{"compound": "tetragonal Sc4Sb2PTe", "space_group": "P4/mmm, No. 123", "method": "optB88-vdW", "near-Fermi-level density of states (DOS, window half-width ≈ 0.2 eV) [states/eV per atom]": 0.300}
{"compound": "cubic VPt7", "space_group": "Fm-3m, No. 225", "system": "under 4 GPa pressure", "method": "optPBE-vdW", "near-Fermi-level density of states (DOS, window half-width ≈ 0.2 eV) [states/eV per atom]": 1.488, "spin polarisation in the vicinity of the Fermi level [%]": 27.99, "maximum local spin moment [μB]": 1.481}
{"compound": "monoclinic PbHgSe2", "space_group": "C2/m, No. 12", "method": "DFT-r2SCAN", "near-Fermi-level density of states (DOS, window half-width ≈ 0.2 eV) [states/eV per atom]": 0.128}
{"compound": "tetragonal Y3Os2Au", "space_group": "P4/mmm, No. 123", "method": "SG4", "near-Fermi-level density of states (DOS, window half-width ≈ 0.2 eV) [states/eV per atom]": 0.469, "Voigt–Reuss–Hill shear modulus [GPa]": 50.55, "modulus of elasticity (Hill average) [GPa]": 133.2, "C11 [GPa]": 205.1, "C12 [GPa]": 65.50, "C13 [GPa]": 98.93}
{"compound": "hexagonal Y3NiIn5", "space_group": "P-62m, No. 189", "method": "r2SCAN-L", "near-Fermi-level density of states (DOS, window half-width ≈ 0.2 eV) [states/eV per atom]": 0.364}
{"compound": "orthorhombic HfTi2Ga4", "space_group": "Immm, No. 71", "system": "under 4 GPa pressure", "method": "DFT (LDA)", "near-Fermi-level density of states (DOS, window half-width ≈ 0.2 eV) [states/eV per atom]": 0.462}
{"compound": "cubic SnZn3", "space_group": "Pm-3m, No. 221", "system": "lattice parameters set to SnNi3 values", "method": "WC", "near-Fermi-level density of states (DOS, window half-width ≈ 0.2 eV) [states/eV per atom]": 0.227, "average vF [10⁵ m/s]": 17.18}
{"compound": "tetragonal MgY2Ni4Si3", "space_group": "P-4m2, No. 115", "system": "+1.5% (110) biaxial strain, out-of-plane dimension fixed", "method": "DFT-PBEsol", "near-Fermi-level density of states (DOS, window half-width ≈ 0.2 eV) [states/eV per atom]": 0.682, "E_strain [meV/atom]": 5.884, "average in-plane normal stress (+ tensile, − compressive) [GPa]": 4.096}
{"compound": "tetragonal Hf2Ti2BiSb", "space_group": "I4mm, No. 107", "method": "DFT (LDA)", "near-Fermi-level density of states (DOS, window half-width ≈ 0.2 eV) [states/eV per atom]": 0.630}
{"compound": "tetragonal AgCu2AlTe4", "space_group": "I-42m, No. 121", "method": "DFT (LDA)", "near-Fermi-level density of states (DOS, window half-width ≈ 0.2 eV) [states/eV per atom]": 0.607}
{"compound": "orthorhombic Fe5PtPdNi3", "space_group": "Amm2, No. 38", "method": "HSE12s", "near-Fermi-level density of states (DOS, window half-width ≈ 0.2 eV) [states/eV per atom]": 0.332, "spin polarisation in the vicinity of the Fermi level [%]": -45.29, "maximum local spin moment [μB]": 3.531}
{"compound": "monoclinic W5Mo", "space_group": "C2/m, No. 12", "system": "+3.6% (100) biaxial strain, out-of-plane dimension fixed", "method": "DFT-r2SCAN", "near-Fermi-level density of states (DOS, window half-width ≈ 0.2 eV) [states/eV per atom]": 0.440, "E_strain [meV/atom]": 86.24, "average in-plane normal stress (+ tensile, − compressive) [GPa]": 22.55}
{"compound": "cubic Cs2RbRhO6", "space_group": "Fm-3m, No. 225", "system": "+1% equibiaxial strain in (001)", "method": "DFT-PBEsol", "remark": "doubtful: the average over energy may be far from the value at the Fermi level itself, and can even change the other way", "near-Fermi-level density of states (DOS, window half-width ≈ 0.2 eV) [states/eV per atom]": 1.402}
{"compound": "Ag2CuSnSe4", "space_group": "I-4", "method": "DFT-PBEsol", "near-Fermi-level density of states (DOS, window half-width ≈ 0.2 eV) [states/eV per atom]": 0.560}
{"compound": "cubic CaLaAuCd", "space_group": "F-43m, No. 216", "method": "DFT-PBEsol", "near-Fermi-level density of states (DOS, window half-width ≈ 0.2 eV) [states/eV per atom]": 0.707, "average vF [10⁵ m/s]": 4.246, "Voigt–Reuss–Hill shear modulus [GPa]": 21.34, "modulus of elasticity (Hill average) [GPa]": 56.93, "C11 [GPa]": 79.08, "C12 [GPa]": 46.19}
{"compound": "orthorhombic SrMg2Hg6", "space_group": "Immm, No. 71", "system": "+3.6% equibiaxial strain in (001)", "method": "vdW-DF3-opt2", "near-Fermi-level density of states (DOS, window half-width ≈ 0.2 eV) [states/eV per atom]": 0.359}